## monoclinic ordered Bi₂Se₂.₅S₀.₅ (C2/m)
r²SCAN+rVV10 results
ΔEf: -0.36 eV atom⁻¹

## rhombohedral Ru₃Pt₂ (R-3m)
r2SCAN results
bulk modulus B: 303 GPa

## monoclinic Ti₂Nb₄N₃Cl₅F (Cm)
r²SCAN+D4 results
atomic volume: 16.3 Å³ per atom

## hexagonal AgIn₈GaAl₆O₂₄ (P-6m2)
r²SCANh results
magnetic moment per atom: 0.00 μ_B/atom